DFT results

Ti2FeNiSb2 in R3m by r2SCAN → largest linear electro-optic coefficient 2.38 pm/V, largest EO figure of merit n³r 219 pm/V, maximum electro-optic figure of merit n³r/ε (ε along the field) 7.01 pm/V
SrGa2O4 in P21/c, at 600 K by r2SCAN → phononic part of the thermal conductivity 1.1 W m⁻¹ K⁻¹, lattice contribution to thermal conductivity in the isotopically pure limit 1.1 W m⁻¹ K⁻¹, phonon thermal conductivity κph in grains of size 100 nm 1.1 W m⁻¹ K⁻¹, lattice thermal diffusivity 0.40 mm²/s, ρc_v 2.72 MJ/(m³ K), heat-capacity-weighted anharmonic linewidth-to-frequency ratio in percent 6.7
BaV2F12 in C2 by r2SCAN → NLO coefficient d_powder 0.53 pm/V, max. d_SHG (all polarizations parallel) 0.75 pm/V, Miller δ 0.158 pm/V
Ag3Zn2F7 in I4/mmm by r2SCAN → dω/dP of the highest-frequency phonon 13.1 cm-1/GPa, −d ln ω_max/d ln V 2.38, lowest mode Grüneisen constant from 50 cm-1 upwards -0.4, elastic bulk modulus 86 GPa
Ba3SnP3 in P2_1/c by r²SCAN+rVV10 → average phonon frequency of the Ba atoms 76 cm-1, average phonon frequency of the Sn atoms 131 cm-1, average phonon frequency of the P atoms 201 cm-1
Ca3SiO in Pm-3m by HSE06 + SOC → undoped electrical conductivity over relaxation time at 300 K 0.00026 ×10¹⁸ per Ω m s, undoped electrical conductivity over relaxation time at 600 K 0.064 ×10¹⁸ per Ω m s, undoped electrical conductivity over relaxation time at 900 K 0.52 ×10¹⁸ per Ω m s
In2Se2S in C2/m by r²SCAN+rVV10 and r²SCAN → mean LO phonon frequency ωLO 28 meV
CsSmSiS4 in P2_12_12_1, at T = 300 K by r²SCAN+rVV10 → median free path of the heat carriers 14 nm, median vg (heat carriers) 1.7 km/s, median relaxation time of heat-carrying phonons 9.2 ps
hardystonite (Ca2ZnSi2O7), holes by r²SCAN + SOC → thermopower at 300 K for a doping level of 1e+18 cm⁻³ 664 uV/K, thermopower at 300 K for a doping level of 1e+19 cm⁻³ 466 uV/K, thermopower at 300 K for a doping level of 1e+20 cm⁻³ 271 uV/K, thermopower at 300 K for a doping level of 1e+21 cm⁻³ 103 uV/K
Rb2Pd3S4 in Fmmm, holes by r²SCAN + SOC (remark: The undoped crystal's own electrons and holes change the coefficient by 10 μV/K or more up to 10¹⁸ per cm³ at 900 K, and the second set's often at heavier doping and lower temperature too. Those values hang on the gap, and on giving electrons and holes the same relaxation time. r2SCAN usually makes a gap too narrow. HSE06 gives these bands a gap of 2.20 eV) → thermopower at 300 K for a doping level of 1e+18 cm⁻³ 641 uV/K, thermopower at 300 K for a doping level of 1e+19 cm⁻³ 445 uV/K, thermopower at 300 K for a doping level of 1e+20 cm⁻³ 260 uV/K, thermopower at 300 K for a doping level of 1e+21 cm⁻³ 117 uV/K
bismuth iron chromium oxide in R3, at T = 300 K by r²SCAN+U → cutoff frequency for 50% of the phonon heat transport in 100 nm grains 55 cm-1, cutoff frequency for 90% of the phonon heat transport in 100 nm grains 213 cm-1
HgBeTe2 in I-42d, at 300 K by r²SCAN+rVV10 → median free path of the heat carriers 110 nm, median vg (heat carriers) 1.6 km/s, median relaxation time of heat-carrying phonons 50 ps
PrAgPb in P6_3mc by r²SCAN + SOC (remark: The undoped crystal's own electrons and holes change the coefficient by 10 μV/K or more up to 10²⁰ per cm³ at 300 K, up to 10²⁰ at 600 K and up to 10²⁰ at 900 K, and the second set's often at heavier doping and lower temperature too. Those values, of which some even have their sign reversed, hang on the overlap, and on giving electrons and holes the same relaxation time. r2SCAN can close a real gap. In the DFT code and without spin-orbit coupling, HSE06 gives these bands no gap) → Seebeck coefficient at zero doping and T = 300 K -23 uV/K, Seebeck coefficient at zero doping and T = 600 K -33 uV/K, Seebeck coefficient at zero doping and T = 900 K -33 uV/K
Ba2YScS5 in Cmc2_1 by r²SCAN+rVV10 → average on-site force constant of Ba 82 N/m, average on-site force constant of Y 128 N/m, average on-site force constant of Sc 165 N/m, average on-site force constant of S 98 N/m
Ga2AlCrS6 in C2/c, at T = 300 K by r2SCAN → phononic part of the thermal conductivity 6.3 W m⁻¹ K⁻¹, lattice contribution to thermal conductivity in the isotopically pure limit 6.4 W m⁻¹ K⁻¹, phonon thermal conductivity κph in grains of size 100 nm 2.9 W m⁻¹ K⁻¹, lattice thermal diffusivity 3.3 mm²/s, ρc_v 1.92 MJ/(m³ K), heat-capacity-weighted anharmonic linewidth-to-frequency ratio in percent 1.9
V2O5 in Pnma, electrons by HSE06 + SOC → thermopower at 600 K for a doping level of 1e+18 cm⁻³ -771 uV/K, thermopower at 600 K for a doping level of 1e+19 cm⁻³ -573 uV/K, thermopower at 600 K for a doping level of 1e+20 cm⁻³ -375 uV/K, thermopower at 600 K for a doping level of 1e+21 cm⁻³ -182 uV/K
tetragonal spinel iron chromite, at T = 600 K by r²SCAN+U → phonon frequency at which cumulative κ_lat reaches 50% of the total 73 cm-1, phonon frequency at which cumulative κ_lat reaches 90% of the total 271 cm-1
SrCoB in P4/nmm by r2SCAN → phonon cutoff energy 81 meV
AgAl5Se8 in P-42m by r²SCAN and r²SCAN+rVV10 → largest linear electro-optic coefficient 1.61 pm/V, largest EO figure of merit n³r 21.6 pm/V, maximum electro-optic figure of merit n³r/ε (ε along the field) 2.70 pm/V
scandium vanadate in P2/c, at T = 300 K by r2SCAN → a-axis lattice thermal conductivity of a single 100 nm grain 3.2 W m⁻¹ K⁻¹, intragranular κ_lat along the b axis (grain size 100 nm) 1.9 W m⁻¹ K⁻¹, c-axis lattice thermal conductivity of a single 100 nm grain 3.8 W m⁻¹ K⁻¹
La3BeScS7 in P63 by r2SCAN → heat capacity per unit mass at constant volume and 298 K 0.387 J/(g K)
BeCN2 in I-4m2 by r2SCAN → formation enthalpy -0.54 eV per atom
KCdCl3 in Pnma by r²SCAN+rVV10 → one-dimensional r.m.s. amplitude of vibration of potassium atoms at 298 K 0.157 Å, one-dimensional r.m.s. amplitude of vibration of cadmium atoms at 298 K 0.133 Å, one-dimensional r.m.s. amplitude of vibration of chlorine atoms at 298 K 0.138 Å
Ba2Y2O5 in C2/m by r2SCAN → average on-site force constant of Ba 120 N/m, average on-site force constant of Y 227 N/m, average on-site force constant of O 120 N/m